DFT results

In experiments on Dy2S3 (Pnma), the band gap is 1.77 eV (orthorhombic).
Q: What does DD-r2SCANH give for Dy2S3 (Pnma) (remark: 4f levels left out)?
A: The calculated E$_{g}$ is 1.8 eV.

Q: What does r2SCAN+rVV10 give for Ag$_{2}$GeSTe$_{2}$ (#36)?
A: The net spin moment is 0.0 μB/atom.

Q: What does r2SCAN+U give for CaMn$_{2}$O$_{4}$ (#57)?
A: The incompressibility is 127 GPa.

Q: What does r2SCAN+rVV10 give for O$_{4}$TiTl$_{4}$ (#86)?
A: The crystal density is 8.15 g/cc and the cohesive energy of the solid is 4.41 eV/atom.

Q: What does r2SCAN+rVV10 give for LaMgBi (P4/nmm)?
A: The net spin moment is 0.0 μB/atom.

Q: What does r²SCAN give for CsSc2Hf5N8 (R-3m)?
A: The mean atomic volume is 13 Å3/atom.

Q: What does r²SCAN give for IrO$_{6}$Os$_{2}$ (210) (#60)?
A: The WF is 5.5 eV.

Task: estimate the r²SCAN result for AlFe$_{2}$Ni$_{3}$ (#63).
Answer: crystal density 7.65 g/cc, energy above the convex hull of competing phases 42 meV per atom, cohesive energy of the solid 4.74 eV/atom and electronic density of states at the Fermi level N(E$_{F}$) 0.53 per eV per atom